Simulation summary

## CoSbS (cobalt antimony sulfide) (Pbca)
DFT-r2SCAN results
modulus of rigidity (G): 87.3 GPa
E: 210 GPa
ν: 0.20
theoretical density: 6.99 g/cm^3
B: 116 GPa
elastic anisotropy index Aᵁ: 0.10
experiment: density 7.1 g/cm³ (paracostibite, X-ray density from cell)

## C16H16Cl2N4O6 (P-1)
r2SCAN+rVV10 results
modulus of rigidity (G): 6.2 GPa
E: 16.4 GPa
ν: 0.33
theoretical density: 1.58 g/cm^3
B: 14.2 GPa
elastic anisotropy index Aᵁ: 3.5

## EuH6IrRb (F-43m)
DFT-r2SCAN results
modulus of rigidity (G): 15.4 GPa
E: 40.5 GPa
ν: 0.31
theoretical density: 5.94 g/cm^3
B: 36.4 GPa
elastic anisotropy index Aᵁ: 0.22

## Ag4Al5Zn2 (C2/m)
DFT-r2SCAN results
modulus of rigidity (G): 44.9 GPa
E: 116 GPa
ν: 0.29
theoretical density: 6.38 g/cm^3
B: 90.5 GPa
elastic anisotropy index Aᵁ: 0.74

## Ti10Sb6P (P-31m)
DFT-r2SCAN results
modulus of rigidity (G): 68.7 GPa
E: 174 GPa
ν: 0.27
theoretical density: 6.70 g/cm^3
B: 126 GPa
elastic anisotropy index Aᵁ: 0.32

## MgPd5Sb (P4/mmm)
DFT-r2SCAN results
modulus of rigidity (G): 51.5 GPa
E: 138 GPa
ν: 0.34
theoretical density: 9.55 g/cm^3
B: 140 GPa
elastic anisotropy index Aᵁ: 0.87

## Ba4SrHf5O15 (R-3m)
DFT-r2SCAN results
modulus of rigidity (G): 108 GPa
E: 268 GPa
ν: 0.24
theoretical density: 8.13 g/cm^3
B: 172 GPa
elastic anisotropy index Aᵁ: 0.11

## C4H4N4O2Zn (P2_1/c)
r2SCAN+rVV10 results
modulus of rigidity (G): 10.2 GPa
E: 26.0 GPa
ν: 0.27
theoretical density: 2.32 g/cm^3
B: 17.0 GPa
elastic anisotropy index Aᵁ: 1.4

## NaAlP2O7 (sodium aluminium diphosphate) (P2_1/c)
DFT-r2SCAN results
modulus of rigidity (G): 64.1 GPa
E: 158 GPa
ν: 0.23
theoretical density: 3.10 g/cm^3
B: 96.0 GPa
elastic anisotropy index Aᵁ: 0.36
experiment: NaAlP2O7 (phase not stated): density 3.103 g/cm³ (monoclinic, X-ray density)

## LaMgPd4Al2 (R-3m)
DFT-r2SCAN results
modulus of rigidity (G): 33.6 GPa
E: 91.1 GPa
ν: 0.36
theoretical density: 7.45 g/cm^3
B: 106 GPa
elastic anisotropy index Aᵁ: 0.32

## Ge2WZr2 (P4/mbm)
DFT-r2SCAN results
modulus of rigidity (G): 93.7 GPa
E: 237 GPa
ν: 0.27
theoretical density: 9.56 g/cm^3
B: 169 GPa
elastic anisotropy index Aᵁ: 0.63

## Pt5Zr (Cmmm)
DFT-r2SCAN results
modulus of rigidity (G): 84.9 GPa
E: 228 GPa
ν: 0.34
theoretical density: 18.5 g/cm^3
B: 242 GPa
elastic anisotropy index Aᵁ: 0.39

## Sr3Mg2Zn (P4/mmm)
DFT-r2SCAN results
modulus of rigidity (G): 13.9 GPa
E: 34.6 GPa
ν: 0.24
theoretical density: 3.05 g/cm^3
B: 22.6 GPa
elastic anisotropy index Aᵁ: 1.4

## Mn3TiO8 (R-3m)
r2SCAN+U+rVV10 results
modulus of rigidity (G): 54.3 GPa
E: 133 GPa
ν: 0.22
theoretical density: 4.42 g/cm^3
B: 44.9 GPa
elastic anisotropy index Aᵁ: 12

## Pb2P2O7 (lead(II) pyrophosphate) (P-1)
DFT-r2SCAN results
modulus of rigidity (G): 22.5 GPa
E: 58.7 GPa
ν: 0.31
theoretical density: 6.29 g/cm^3
B: 46.3 GPa
elastic anisotropy index Aᵁ: 2.5
experiment: density 6.52 g/cm³

## Co2FeAl (Fm-3m)
DFT-r2SCAN results
modulus of rigidity (G): 120 GPa
E: 302 GPa
ν: 0.25
theoretical density: 7.36 g/cm^3
B: 205 GPa
elastic anisotropy index Aᵁ: 0.75